DFT results

Compound; Symmetry; System; Method; Remark; Formation energy per atom [eV/atom]; observed
Hf₄SnO₁₀; No. 12; -; DFT-PBE; doubtful: it includes the strain energy of another functional's geometry; -2.96; -
In₂SbAs; No. 115; P-4m2 order with 22% unlike pairs; DFT-PBE; -; -0.17; -
Sn₂Si₃; No. 160; -; DFT-PBE; -; 0.18; -
CrS₂BiO₈; No. 39; -; PBE+U; -; -1.59; -
SrCaPb₂O₆; No. 121; -; DFT (LDA); doubtful: it includes the strain energy of another functional's geometry; -2.02; -
yttrium platinum bismuthide; No. 131; -; SevenNet-0 (machine-learned potential); -; -0.84; -
Ga7AlAs8; Pm; -; DFT-PBEsol; -; -0.32; -
HfMoN2; P-6m2; -; DFT-PBE; -; -0.84; -
YSc2Cr9; R-3m; -; DFT-PBE; -; 0.20; -
Pt2PdNiSi4; Pm; -; DFT (r2SCAN); -; -0.59; -
TiMoAl₄; No. 38; -; DFT (LDA); -; -0.31; -
WMoIr₂O₈; No. 47; -; TPSS; doubtful: it includes the strain energy of another functional's geometry; -1.31; -
PSe; No. 164; -; RPBE+D3; doubtful: it includes the strain energy of another functional's geometry; 0.09; -
AuHg; P63/mmc; -; DFT-PBE; -; 0.00; -
NbRh; Pmma; -; DFT-PBEsol; -; -0.41; -
cesium thallium trichloride; No. 225; -; DFT (r2SCAN); -; -1.55; -
MgSnO₂; No. 99; -; MACE-MPA-0 (machine-learned potential); doubtful: it includes the strain energy of another functional's geometry; -1.89; -
Zn₂SeTe; No. 115; -; DFT-PBE; doubtful: it includes the strain energy of another functional's geometry; -0.62; -
2H-WSSe; -; -; r2SCAN+rVV10; -; -0.78; -
GeSb2Se4; I-4m2; -; DFT-PBE; doubtful: it includes the strain energy of another functional's geometry; -0.15; -
Pb3Si; R3m; -; PET-MAD-S 1.6 (machine-learned potential); -; 0.35; -
Pt₂Ni₂GeSi₃; No. 6; -; PW91; doubtful: it includes the strain energy of another functional's geometry; -0.50; -
Cd₂ZrTiO₄S₂; No. 107; -; MACE-MPA-0 (machine-learned potential); -; -1.95; -
GaSc2N3; P-3m1; -; DFT-PBE; -; -1.25; -
TmMnSi; Pnma; -; DFT-PBE; -; -0.56; -
Hf5Si3; P63/mcm; -; WC; doubtful: it includes the strain energy of another functional's geometry; -0.78; formation enthalpy -559 kJ/mol, or -0.724 eV/atom (298 K)
LaMnSbO₆; No. 163; -; PBE+U; -; -2.55; -
strontium lanthanum gallate; No. 107; -; DFT-PBEsol; -; -2.84; -
TiSiC₂; No. 160; -; TPSS; -; -0.18; -
Cs2BaPbCl6; P4/mmm; -; PET-OMAD-S (machine-learned potential); -; -1.90; -
As₂S₂Te; No. 109; -; DFT-PBEsol; -; 0.15; -
BaP₂; No. 191; -; PET-MAD-S 1.6 (machine-learned potential); -; -0.78; -